First-principles data

Formula & Space group & Case & Method & Remark & Result \\
\hline
InSbSTe$_{2}$ & R3m, No. 160 & - & LDA & - & lowest optical phonon at the zone centre (negative if imaginary) 53.40 cm⁻¹ \\
wurtzite MgO & P63mc & +0.8% uniaxial strain along [0001] & rigid-ion Morse (force field) & - & lowest optical phonon at the zone centre (negative if imaginary) 155.9 cm⁻¹ \\
SnHfO4 & F-43m & - & r2SCAN+D3(BJ)-ATM & - & lowest optical phonon at the zone centre (negative if imaginary) -29.24 cm⁻¹; mean electronic relative permittivity 2.201; long-wavelength refractive index (mean over directions) 1.484; birefringence (extraordinary less ordinary index) 0.000 \\
Sn4SeS3 & Pm-3m & - & MACE-MPA-0 (machine-learned potential) & - & lowest optical phonon at the zone centre (negative if imaginary) -86.54 cm⁻¹ \\
InGa$_{5}$Al$_{2}$As$_{8}$ & Cm, No. 8 & - & PET-MAD-S 1.6 (machine-learned potential) & - & lowest optical phonon at the zone centre (negative if imaginary) 45.64 cm⁻¹ \\
SnGe$_{2}$ & Pnnm, No. 58 & - & PET-OMAD-S (machine-learned potential) & doubtful: it relaxed to a cell whose proportions differ from the given one's by over 8% & lowest optical phonon at the zone centre (negative if imaginary) -28.59 cm⁻¹ \\
In4AlBN6 & P3m1 & - & PET-OMat-S (machine-learned potential) & - & lowest optical phonon at the zone centre (negative if imaginary) -307.7 cm⁻¹ \\
Hf$_{2}$Rh$_{3}$Pt$_{3}$B$_{2}$ & P4mm, No. 99 & - & MACE-MPA-0 (machine-learned potential) & - & lowest optical phonon at the zone centre (negative if imaginary) -36.43 cm⁻¹ \\
C & Fmmm & +2% uniaxial strain along [100] & optB88-vdW & - & lowest optical phonon at the zone centre (negative if imaginary) 844.5 cm⁻¹ \\
SnGe$_{3}$Se$_{2}$Te$_{2}$ & C2/m, No. 12 & - & MACE-MPA-0 (machine-learned potential) & - & lowest optical phonon at the zone centre (negative if imaginary) -67.90 cm⁻¹ \\
TiSn$_{2}$S$_{3}$Se$_{3}$ & P3m1, No. 156 & - & PET-OMat-S+D3(BJ) (machine-learned potential) & - & lowest optical phonon at the zone centre (negative if imaginary) 22.34 cm⁻¹ \\
HfTa5C6 & C2/m & - & SevenNet-0 (machine-learned potential) & - & lowest optical phonon at the zone centre (negative if imaginary) 74.07 cm⁻¹ \\
rock salt lanthanum antimonide & - & +1.5% (001) biaxial strain & PET-OMat-S (machine-learned potential) & - & lowest optical phonon at the zone centre (negative if imaginary) 94.68 cm⁻¹ \\
HgZnTe2 & P-4m2 & -1.5% uniaxial strain along [001] & Stillinger-Weber (force field) & - & lowest optical phonon at the zone centre (negative if imaginary) 63.54 cm⁻¹ \\
Mg3ZnSi2O8 & R-3m & - & MACE-MPA-0 (machine-learned potential) & - & lowest optical phonon at the zone centre (negative if imaginary) 119.0 cm⁻¹ \\
YSc$_{2}$In$_{2}$N$_{5}$ & Imm2, No. 44 & - & LDA & - & lowest optical phonon at the zone centre (negative if imaginary) 101.3 cm⁻¹ \\
TiMoCoAl & Pmmm, No. 47 & -1.5% (010) biaxial strain & PET-OMat-S (machine-learned potential) & - & lowest optical phonon at the zone centre (negative if imaginary) 105.1 cm⁻¹ \\
Ga$_{2}$SiO$_{5}$ & Pnnm, No. 58 & - & SevenNet-l3i5+D3(BJ) (machine-learned potential) & - & lowest optical phonon at the zone centre (negative if imaginary) 79.65 cm⁻¹ \\
copper hydride (CuH) & P6$_{3}$mc, No. 186 & - & MACE-MPA-0 (machine-learned potential) & - & lowest optical phonon at the zone centre (negative if imaginary) 89.55 cm⁻¹ \\
AlGaB$_{2}$P$_{4}$ & P$\bar{4}$2m, No. 111 & - & PBEsol & - & lowest optical phonon at the zone centre (negative if imaginary) 146.2 cm⁻¹ \\
Pb$_{3}$HfTi$_{2}$O$_{9}$ & P4mm, No. 99 & - & SevenNet-l3i5 (machine-learned potential) & - & lowest optical phonon at the zone centre (negative if imaginary) 20.45 cm⁻¹ \\
TiMoC & P31m, No. 157 & - & PET-MAD-S 1.6 (machine-learned potential) & - & lowest optical phonon at the zone centre (negative if imaginary) 128.2 cm⁻¹ \\
SiGe & Imm2, No. 44 & -2.25% equibiaxial strain in (100), other strain components zero & PET-OMAD-S (machine-learned potential) & - & lowest optical phonon at the zone centre (negative if imaginary) 88.30 cm⁻¹ \\
fluorite-type cobalt disilicide & - & - & MACE-MPA-0 (machine-learned potential) & - & lowest optical phonon at the zone centre (negative if imaginary) 314.4 cm⁻¹ \\
TiVCN & P3m1, No. 156 & - & PET-OMat-S (machine-learned potential) & - & lowest optical phonon at the zone centre (negative if imaginary) 240.1 cm⁻¹ \\
ZrSiGe$_{2}$ & P3m1, No. 156 & - & LDA & - & lowest optical phonon at the zone centre (negative if imaginary) -28.67 cm⁻¹ \\
Au$_{2}$AgIn & P3m1, No. 156 & - & SevenNet-l3i5 (machine-learned potential) & - & lowest optical phonon at the zone centre (negative if imaginary) 37.85 cm⁻¹ \\
HfZr & P$\bar{6}$m2, No. 187 & under an applied pressure of 4.5 GPa & MACE-MPA-0 (machine-learned potential) & - & lowest optical phonon at the zone centre (negative if imaginary) 62.29 cm⁻¹ \\
TiNbRu$_{2}$ & P4/mmm, No. 123 & [110] axis strained uniaxially by -1.5% & PET-OMat-S (machine-learned potential) & - & lowest optical phonon at the zone centre (negative if imaginary) 130.9 cm⁻¹ \\
InGaSb$_{2}$ & P3m1, No. 156 & - & PBE & - & lowest optical phonon at the zone centre (negative if imaginary) 31.86 cm⁻¹ \\
FeNi$_{3}$Si$_{2}$ & P$\bar{3}$m1, No. 164 & - & SevenNet-0 (machine-learned potential) & - & lowest optical phonon at the zone centre (negative if imaginary) 113.4 cm⁻¹ \\
Ge$_{2}$OF$_{5}$ & C2/m, No. 12 & - & SevenNet-0 (machine-learned potential) & - & lowest optical phonon at the zone centre (negative if imaginary) -70.98 cm⁻¹ \\